Calculated properties

formula, space group, case, functional, magnetization M [μ_B/atom], expt.
ScVPt2, Amm2, on the lattice of ScTaPt2, AM05, 0.15, -
Fe₂AuGa, P4/mmm, -, vdW-DF-cx, 1.21, -
YTi4Cu3O12, Im-3, +1.6% uniaxial strain along [111], DFT (PBE), 0.10, -
bcc Co, -, -, DFT (LDA), 1.68, saturation moment per atom = 1.41 μB (bcc)
Na₅V₂O₆, P-31m, -, DFT (r2SCAN), 0.23, -
TiPbCSn, P3m1, at 1 GPa, DFT (LDA), 0.08, -
SrCaVO₄, I4mm, -0.8% uniaxial strain along [001], revPBE, 0.12, -
Na2CoNiO4, P-3m1, -, DFT (LDA), 0.13, -
MgZn2-type ThMn₂, -, +3% shear strain between [0001] and [1-100], DFT (r2SCAN), 2.12, -
TaW₂ReSe₈, Pmm2, -0.8% uniaxial strain along [001], DFT (PBE), 0.00, -
CoCu, P-6m2, +1% uniaxial strain along [11-20], DFT (LDA), 0.79, -
LiNiO2, Fd-3m, -, DFT (r2SCAN), 0.25, -